crystal	space group	case	theory	result	experimental value
LiScP	P$\bar{6}$2m	-	r2SCAN meta-GGA	density 2.88 g/cm³; energy above competing phases 51 meV/atom; cohesive energy 4.09 eV/atom; states at Fermi level 0.37 per eV per atom	-
Y6CN2	C2/m	-	r2SCAN+rVV10	density 4.89 g/cm³; energy above competing phases 40 meV/atom; cohesive energy 5.83 eV/atom; states at Fermi level 0.47 per eV per atom	-
Zr$_2$Zn$_2$Sn	P4/mbm	-	r2SCAN meta-GGA	density 7.53 g/cm³; energy above competing phases 95 meV/atom; cohesive energy 3.91 eV/atom; states at Fermi level 0.62 per eV per atom	-
Sr$_2$WO$_4$S	P$\bar{1}$	-	r2SCAN meta-GGA	density 5.16 g/cm³; cohesive energy 5.93 eV/atom	-
Ba$_2$V$_2$Se$_5$	P$\bar{1}$	-	r2SCAN meta-GGA	density 5.11 g/cm³; energy above competing phases 51 meV/atom; cohesive energy 4.46 eV/atom	-
Sn$_2$GeO$_4$	Pbam	-	r2SCAN+rVV10	density 5.71 g/cm³; energy above competing phases 112 meV/atom; cohesive energy 4.76 eV/atom	-
KAlSiAs$_2$	P6$_3$mc	-	r2SCAN+rVV10	density 3.32 g/cm³; energy above competing phases 77 meV/atom; cohesive energy 3.58 eV/atom	-
Mn$_2$TcSi	I4/mmm	-	r2SCAN meta-GGA	density 7.43 g/cm³; energy above competing phases 164 meV/atom; cohesive energy 4.54 eV/atom; states at Fermi level 0.75 per eV per atom	-
NaSnAs	P6$_3$mc	-	r2SCAN meta-GGA	density 4.39 g/cm³; energy above competing phases -26 meV/atom; cohesive energy 2.81 eV/atom	-
La$_3$NbS$_5$	P6$_3$/m	-	r2SCAN+rVV10	density 4.83 g/cm³; energy above competing phases 223 meV/atom; cohesive energy 5.91 eV/atom; states at Fermi level 0.18 per eV per atom	-
CoSi	P21/c	no spin	r2SCAN meta-GGA	density 6.86 g/cm³; cohesive energy 5.15 eV/atom; states at Fermi level 0.205 per eV per atom	CoSi (cubic, P213): density 6.6 g/cm³
FePdAl2	Fm-3m	-	r2SCAN meta-GGA	density 6.77 g/cm³; energy above competing phases 51 meV/atom; cohesive energy 4.52 eV/atom; states at Fermi level 0.43 per eV per atom	-